Calculated properties

Compound, Space group, Case, Method, Remark, Result
4H-silicon carbide, "P63mc, #186", "defect pair of a substitutional beryllium impurity at the silicon site and a substitutional magnesium impurity at the silicon site (Be(Si)–Mg(Si)), 4H polytype, charge -1, spin 1/2, on the hexagonal site of Si and the hexagonal site of Si, about C1 symmetry, nucleus: C with 3 Si at 1.83 to 1.85 Å and 1 Mg at 2.12 Å, 3.38 Å from the atom with the most spin", DFT-HSE06, may be spin-contaminated, A(¹³C) principal value (smallest in magnitude) 7.49 MHz; intermediate-magnitude principal value of the ¹³C hyperfine tensor 8.67 MHz; ¹³C hyperfine tensor eigenvalue with the largest absolute value 50.0 MHz; core spin-polarisation contribution to the ¹³C Fermi contact term -16.4 MHz
reaction SiCl4* → SiCl3* + Cl* on Ru/Si-terminated CsCl-type RuSi(110) precovered with 12.3 F per nm², -, 0.97 nm² surface supercell, harmonic transition-state theory on rev-vdW-DF2, "this method missed its lab check on clean surfaces' barriers; the surface itself rearranges; the layer rearranges into a lower form than its reference; an adsorbed state may be short-lived; the layer has a lower arrangement that the search missed; counts from the reactant's rearranged layer; the top may be too high, as its layer is in a higher form than the reactant's; may include a further rebuilding of the surface; only an estimate, as no saddle converged; DFT didn't follow the whole path", log10 k_fwd (s⁻¹) at 200 °C -24.5; log10 k_fwd (s⁻¹) at 300 °C -18.4; log10 k_fwd (s⁻¹) at 400 °C -14.1
a-Al2O3 (7.2 OH/nm²), -, "Hf atom (bonded to 4 N, and to O of the surface) of intact adsorbed Hf(NEt2)4, areal coverage of 0.45 per square nanometer", PBEsol ΔSCF on r2SCAN+rVV10 geometries, "not checked against measurements; one small patch, and a learned potential made the glass; the surface is metastable, as it has a lower form; at best metastable, as a reacted form is lower; less sure for a transition metal in a compound", core-level Hf 4f7/2 binding-energy shift (relative to Hf bonded to 4 N in gaseous Hf(NEt2)4) -0.55 eV
"H-covered Ru(0001) (θ = 1 ML, fcc sites)", -, "C atom (in C8H23N2Si; bonded to 2 H, N and C; C-N 1.50 Å, C-C 1.51 Å; one of 2 alike) of reacted SiH2(NEt2)2 (turned into C8H23N2Si (with H from the slab, on Ru)), areal coverage of 0.63 per square nanometer", r2SCAN+rVV10, other products may be lower, "carbon–hydrogen bond length 1.09 angstrom; height along the surface normal, measured from the adsorbate-free slab's topmost heavy atom 3.6 angstrom"
amorphous 4:2:3 indium-gallium-zinc oxide, -, hydroxyl's H at interstitial H (charge +1), HSE06 on r2SCAN geometries, "such values missed their lab check, which had only other elements; a learned potential made the glass; some sites aren't minima in HSE06; some sites include a lasting rearrangement of the glass", "²H C_Q magnitude (mean of 24 sites) 0.230 MHz; magnitude of the ²H NQCC C_Q, lowest of 24 sites 0.135 MHz; max. absolute ²H QCC (C_Q, 24 sites) 0.301 MHz; 1σ width of the distribution of ²H quadrupolar coupling (C_Q) magnitudes over 24 sites 0.049 MHz; average absolute quadrupolar coupling constant C_Q of H-2, 4 sites with its O bonded to 3 In 0.256 MHz"
single Ru adatom on Ta(110) with Pb in a quarter of its top layer, -, -, r2SCAN+rVV10, this method missed its lab check on metal adatoms; the added element's arrangement is assumed, "adatom adsorption energy, E_ads = E(slab+atom) − E(slab) − E(atom) -6.141 eV"
(101) surface of α-cristobalite SiO2 with 4.9 Q³ silanols per nm², -, "reaction O-GeH3* + NH3 → O-GeH2(NH2)* + H2 (co-reactant's ligand exchange; following O-H* + Ge2H6 → O-GeH3* + GeH4; the grafted Ge is bonded to one O of the surface; GeH3 = germyl), 1.63 nm² surface cell", HSE06-D3(BJ)//r2SCAN+rVV10, -, vacuum-aligned lowest empty level of the slab after reaction and purge of any gaseous product -0.93 eV
amorphous InGaZnO4 with a surface OH density of 6.9 nm⁻², -, "band of the bend of OH bonded to Ga (the lower in wavenumber of 2 such; one mode per cell) at the reacting site before the step O-H* + O-AlMe2* → (O)2AlMe* + CH4 (earlier: AlMe3 monomer binds at O-H and loses Me as CH4), 1.2 nm² supercell", rev-vdW-DF2, "not checked against measurements; one small patch, and a learned potential made the glass", IR intensity per cell with the field normal to the surface 15 km/mol
"fluorinated monoclinic ZrO2(001), with 7.5 bridging F per nm²", -, "recoil ejection of O from the surface, kick along the outward normal to the O atom, which has 3 O-Zr bonds to the surface and lies 1.75 Å below the highest atom, 1.07 nm² cell at 0 K, one trajectory after a recoil of 12.27 eV", r2SCAN molecular dynamics, -, instantaneous Ek of O in the surface-normal direction at 43.21 fs 1.91 eV; instantaneous Ek of O in the surface-normal direction at 55.35 fs 1.23 eV; instantaneous Ek of O in the surface-normal direction at 67.43 fs 0.89 eV; instantaneous Ek of O in the surface-normal direction at 84.11 fs 0.66 eV
(2×1)-reconstructed Si(100) surface with each dimer atom capped by a single Cl, -, "etch step (*Si)2(*SiCl)Si• + PF5(g) → (*Si)2(*SiCl)SiF + PF4(g) (the dangling bond taking F from PF5), 1.18 nm² supercell", r2SCAN+rVV10, -, "transition-state shift in the cell's outward dipole moment, referenced to the surface before the step 0.03 e Å; Hirshfeld charge of the reacting Si in the TS 0.10 e; Hirshfeld charge of the reacting P in the TS 0.58 e; Hirshfeld charge of the reacting F in the TS -0.13 e; outward surface dipole change per cell from before to after the step, with any gas-phase product removed -0.07 e Å"
N-vacancy–2F complex near the interface of a HfO2 overlayer on GaN(0001), -, "1.5 Å inside GaN from interface 1, HfO2/GaN on the (0001) Ga face", DFT-HSE06, one site in one model, integrated spin density in charge state -1 0.00 μB
bare (111)-oriented palladium surface, -, "ordered monolayer of the carboxylic acid C19H38O2 (R-COOH → RCOO* + ½ H2, R = octadecyl), grafting density 3.81 molecules/nm², 1 per simulation cell", rev-vdW-DF2, this kind of calculation missed its lab check; r2SCAN+rVV10's magnetism here may be an artefact, "monolayer height, measured from the uncoated surface's highest atom to the molecules' highest atom with H omitted 18.2 angstrom"